1. bismuth cuprate in P4/ncc, Sb replacing Bi, 1 in 8: r2SCAN meta-GGA (remark: not the ground state) lattice constant a 8.522 Å, lattice constant c 5.788 Å, mean distance from the doped site to its 4 nearest neighbours 2.118 Å, change in volume per atom -0.447 %
2. PtPdSn₄ in P4/mmm, Cu replacing Pt, 1 in 4: r2SCAN meta-GGA lattice constant a 4.577 Å, lattice constant c 6.480 Å, mean distance from the doped site to its 8 nearest neighbours 2.781 Å, change in volume per atom -0.372 %
3. Al₃GaSb₃As in R3m, Sn replacing Sb, 16.7% Sn: r2SCAN meta-GGA lattice constant a 8.568 Å, lattice constant c 10.49 Å, mean distance from the doped site to its 4 nearest neighbours 2.643 Å, change in volume per atom 0.185 %
4. GeSi₄C₄Sn in Cm: r2SCAN meta-GGA lattice constant a 5.566 Å, lattice constant b 17.91 Å, lattice constant c 3.106 Å
5. TaCuGaAl in Pmmm: r2SCAN meta-GGA lattice constant a 3.789 Å, lattice constant b 3.887 Å, lattice constant c 3.959 Å
6. ZrTa₅Mo₆ in C2/m: r2SCAN meta-GGA lattice constant a 7.925 Å, lattice constant b 13.71 Å, lattice constant c 4.570 Å
7. Zr₂VFe₃ in P6₃/mmc, Sn replacing vanadium, 1 in 6: DFT (PBEsol) lattice constant a 5.018 Å, lattice constant c 7.881 Å, mean distance from the doped site to its 6 nearest neighbours 2.588 Å, change in volume per atom 1.779 %
8. TaNb₇N₄ in P3m1, O replacing N (site 2 of 4), 1 in 16: r2SCAN meta-GGA lattice constant a 3.112 Å, lattice constant c 19.52 Å, mean distance from the doped site to its 6 nearest neighbours 2.231 Å, change in volume per atom -0.102 %
9. HfNi₆Sb in P4/mmm: r2SCAN meta-GGA lattice constant a 3.702 Å, lattice constant c 7.345 Å
10. LaCoGeN in P4/nmm: r2SCAN meta-GGA lattice constant a 3.857 Å, lattice constant c 8.530 Å
11. YScCS in R3m: r2SCAN meta-GGA lattice constant a 3.591 Å, lattice constant c 18.40 Å, density 4.312 g/cm³, mean distance to the nearest neighbour 2.488 Å, shortest distance between two atoms 2.406 Å
12. Ga₅AlP₄Sb₂ in Pmm2, Te replacing Sb, 1 in 8: r2SCAN meta-GGA lattice constant a 4.012 Å, lattice constant b 12.15 Å, lattice constant c 5.647 Å, mean distance from the doped site to its 4 nearest neighbours 2.687 Å, change in volume per atom 0.169 %
13. NbCo2 in Fd-3m, Na substituting for Nb, 1 in 8: DFT (PBEsol) lattice constant a 6.651 Å, mean distance from the doped site to its 16 nearest neighbours 2.813 Å, change in volume per atom 0.257 %
14. TaPd in P4/nmm, Ca replacing Ta, 1 in 16: r2SCAN meta-GGA lattice constant a 3.293 Å, lattice constant c 6.125 Å, mean distance from the doped site to its 14 nearest neighbours 3.040 Å, change in volume per atom 1.284 %
15. FeCuO₃ in R-3: r2SCAN meta-GGA (remark: not the ground state) lattice constant a 4.844 Å, lattice constant c 13.71 Å, density 5.986 g/cm³, mean distance to the nearest neighbour 1.867 Å, shortest distance between two atoms 1.841 Å
16. La2Ga2Sn in P4/mbm, Cd substituting for Sn, 1 in 6: r2SCAN meta-GGA lattice constant a 7.516 Å, lattice constant c 4.681 Å, mean distance from the doped site to its 4 nearest neighbours 2.935 Å, change in volume per atom 0.104 %
17. Sr₃MoO₆ in R-3, Sc replacing Sr, 1 in 12: HSE06 hybrid DFT lattice constant a 9.736 Å, lattice constant c 11.34 Å, mean distance from the doped site to its 6 nearest neighbours 2.307 Å, change in volume per atom -1.558 %
18. SnTaO₃ in C2, As replacing O (site 3 of 3), 16.7% As: r2SCAN meta-GGA lattice constant a 5.858 Å, lattice constant b 9.254 Å, mean distance from the doped site to its 2 nearest neighbours 2.669 Å, change in volume per atom 9.861 %
19. Ba₂SH₂ in P-3m1: r2SCAN meta-GGA lattice constant a 4.511 Å, lattice constant c 7.343 Å, density 3.962 g/cm³, mean distance to the nearest neighbour 2.811 Å, mean distance from Ba to its 4 nearest neighbours 2.755 Å
20. V9Se8 in P1: r2SCAN meta-GGA lattice constant a 6.699 Å, lattice constant b 6.759 Å, lattice constant c 6.795 Å
21. Co2Si3 in P-3m1: r2SCAN meta-GGA lattice constant a 3.801 Å, lattice constant c 4.620 Å, density 5.806 g/cm³, mean distance to the nearest neighbour 2.266 Å, shortest distance between two atoms 2.254 Å
22. Hf₄Co₇Ge₆ in Im-3m, Ni replacing Co (6-fold site), 1 in 14: r2SCAN meta-GGA lattice constant a 7.791 Å, mean distance from the doped site to its 6 nearest neighbours 2.500 Å, change in volume per atom 0.437 %
23. CuFe₄NiO₈ in C2/m, Mn replacing Fe (4-fold site), 25% Mn: r2SCAN meta-GGA (remark: doubtful: two programs disagree under PBEsol) lattice constant a 10.21 Å, lattice constant c 5.943 Å
24. Mg₆InAl in P4/mmm: r2SCAN meta-GGA lattice constant a 4.435 Å, lattice constant c 8.729 Å